DFT results

Within r2SCAN meta-GGA, Si substituting for Al neighboring Zn substituting for Al in 2H-aluminium nitride (charge state 0) (remark: such values missed their lab check, which had only other elements) is found to have an Al 2p initial-state CLS (binding-energy scale, perfect-crystal reference) of one atom at a distance of 2.6 Å from the defect centre of 0.02 eV, an Al 2p initial-state CLS (binding-energy scale, perfect-crystal reference) of one atom at a distance of 2.7 Å from the defect centre of 0.05 eV, an initial-state Al 2p ΔBE referenced to the defect-free host (1 atom, distance to defect center 3.4 Å, algebraic minimum over 2 nonequivalent sites at that distance) of -0.21 eV, an initial-state chemical shift of the aluminum 2p binding energy, referenced to the perfect lattice, for the atom with the higher value of 2 distinct kinds lying 3.4 Å from the centre of the defect of 0.25 eV, an initial-state Al 2p ΔBE referenced to the defect-free host (1 atom, distance to defect center 4.1 Å, algebraic minimum over 2 nonequivalent sites at that distance) of -0.22 eV and an aluminum 2p initial-state chemical shift in binding energy, referenced to the perfect lattice and averaged over the 3 atoms in the higher-valued of 2 distinct sets lying 4.1 Å from the centre of the defect of 0.26 eV.

The reaction Zr-O + CH3OH → Zr-OCH3 + H-O of one molecule with one Zr-O bond in ZrO2 in the amorphous state (for one representative 2.05 Å Zr–O bond, attacked Zr coordinated by 6 O, leaving O by 3 Zr, at 99° and 125° to the breaking bond) was studied in rev-vdW-DF2 on r²SCAN+rVV10 geometries (remark: the same calculation in r2SCAN+rVV10 missed its lab check on reaction energies; a learned potential made the glass; other bonds change too; the search is unsure in glasses with a metal; the molecule splits at another bond first), where its overall reaction energy from the free gas molecule and guest-free glass to the product (negative if downhill) equals 2.43 eV.

Within harmonic transition-state theory on r²SCAN+rVV10//rev-vdW-DF2, SiI₃CH₃* → SiI₂CH₃* + I* on Mo(110) (remark: the same calculation in rev-vdW-DF2 missed its lab check on barriers; it probably has a faster way to split; no saddle, as the path falls straight to the products; a reactant or product has no intact minimum; further bonds break past the saddle) is found to have a log10(k_rev/s⁻¹) at 300 °C, per site at unit coverages of -10.5.

Mn substituting for La in hexagonal lanthanum(III) oxide in P3̄m1, No. 164 (charge +2, spin 1, about C3v symmetry, nucleus: O with 1 Mn at 1.68 Å and 3 La at 2.72 to 2.85 Å, 1.68 Å from the atom with the most spin, mean of 3 alike) was studied in PBEsol on HSE06 geometries, where its ¹⁷O isotropic hyperfine coupling constant equals -1.56 MHz, its ¹⁷O dipolar hyperfine coupling T (A∥ = a_iso + 2T) equals -8.79 MHz, its ¹⁷O nuclear quadrupole coupling e²Qq/h equals -3.38 MHz and its spin density integrated over the atom's Voronoi cell equals 0.084 electrons.